DFT results

We ran TASK on an As-vacancy defect near the interface of pseudomorphically strained In0.5Al0.5As on In0.5Ga0.5As(001) (9.5 Å into the In0.5Ga0.5As from interface 2, at a site bonded to 2 Ga + 2 In) (remark: one site in one model; not converged with the cell's size; the same calculation in HSE06 missed its lab check) and found that its thermodynamic charge transition level ε(+1/-1) referenced to the In0.5Ga0.5As valence band maximum is 0.69 eV. We ran TASK on an O vacancy plus N close to the interface between Al2O3 and the cation-terminated (001) face of In0.5Ga0.5As (0.1 Å into the In0.5Ga0.5As from interface 1, the upper cation-terminated (001) face of In0.5Ga0.5As against Al2O3) (remark: one site in one model; a metastable level in HSE06; includes a wider rearrangement of the stack; the same calculation in HSE06 missed its lab check) and found that its thermodynamic charge transition level ε(+1/0) referenced to the In0.5Ga0.5As valence band maximum is 0.73 eV and its thermodynamic charge transition level ε(0/-1) referenced to the In0.5Ga0.5As valence band maximum is 0.04 eV. When an interface-adjacent H interstitial at the coherent In0.5Ga0.5As/InP(001) heterointerface (3.1 Å into the In0.5Ga0.5As from interface 1, bonded to 1 As at charge +1, bonded to 1 Ga at charge -1) is calculated with hybrid DFT (HSE06) (remark: one site in one model; a metastable level; this method missed its lab check), the thermodynamic charge transition level ε(0/-1) referenced to the In0.5Ga0.5As valence band maximum is 0.39 eV, the (0/-1) charge transition level below the CBM of In0.5Ga0.5As is 0.13 eV, the thermodynamic charge transition level ε(0/-1) referenced to the InP valence band maximum is 0.85 eV and the (0/-1) charge transition level below the CBM of InP is 0.47 eV.